Computed values

r²SCAN run on Ca3Cu3Ga8 [Immm] finished: Cu 3d PDOS per atom integrated over occupied states = 9.7, barycentre of the filled part of the Cu 3d band referenced to the Fermi energy = -3.30 eV, Ga 4s PDOS per atom integrated over occupied states = 1.2, barycentre of the filled part of the Ga 4s band referenced to the Fermi energy = -6.62 eV, Ga 4p PDOS per atom integrated over occupied states = 2.5, barycentre of the filled part of the Ga 4p band referenced to the Fermi energy = -3.13 eV
r²SCAN+U run on RaFeO3 [R3m] finished: me* (DOS) = 7.9 m_0, conduction-band effective DOS at room temperature = 5.6e+20 per cm³, energy separation to the next conduction band of the same spin = 0.50 eV, hole mass = 19 m_0, m*_DOS,h = 21 m_0, 300 K effective density of valence-band states NV = 2.4e+21 per cm³
r²SCAN+rVV10 run on In2H2Te2SO11 [C2/c] finished: effective mass of electrons = 1.00 m_0
r²SCAN+U run on CrIrSbO6 [P42nm] finished: Sb 5p PDOS per atom integrated over occupied states = 1.0, occupied Sb 5p band centre relative to the VBM = -6.71 eV, O 2p PDOS per atom integrated over occupied states = 5.0, occupied O 2p band centre relative to the VBM = -4.75 eV
r²SCAN+rVV10 run on C7H4AsF7N4S3 [P-1] finished: me* (DOS) = 4.8 m_0, conduction-band effective DOS at room temperature = 2.6e+20 per cm³, energy separation between the two lowest conduction bands = 0.02 eV, hole mass = 4.9 m_0, m*_DOS,h = 4.5 m_0, 300 K effective density of valence-band states NV = 2.4e+20 per cm³
r²SCAN run on TmRuGe [Pnma] finished: Tm 5d PDOS per atom integrated over occupied states = 2.1, barycentre of the filled part of the Tm 5d band referenced to the Fermi energy = -2.43 eV, Ru 4d PDOS per atom integrated over occupied states = 7.5, barycentre of the filled part of the Ru 4d band referenced to the Fermi energy = -2.07 eV, Ge 4s PDOS per atom integrated over occupied states = 1.3, barycentre of the filled part of the Ge 4s band referenced to the Fermi energy = -9.17 eV
r²SCAN run on Ti6Pd5Sn [Immm] finished: average Bader volume per Ti atom = 11.2 Å3, average Bader volume per Pd atom = 20.6 Å3, average Bader volume per Sn atom = 22.2 Å3
r²SCAN run on HfMoFe [Imma] finished: closest Fe–Fe contact distance = 2.56 angstrom, closest Mo–Mo contact distance = 2.58 angstrom, minimum Hf–Mo interatomic distance = 3.01 angstrom